binary-encounter-Bethe (BEB) theory on Hartree-Fock orbitals with an ωB97M-V threshold run on gaseous GaH2, name: gallium dihydride (remark: not checked against measurements) finished: total ionisation cross section σ_ion for 8 eV electrons = 0.00855 Å², total ionisation cross section σ_ion for 10 eV electrons = 0.337 Å², total ionisation cross section σ_ion for 12 eV electrons = 0.684 Å², total ionisation cross section σ_ion for 15 eV electrons = 1.37 Å², total ionisation cross section σ_ion for 20 eV electrons = 2.44 Å², total ionisation cross section σ_ion for 30 eV electrons = 3.62 Å²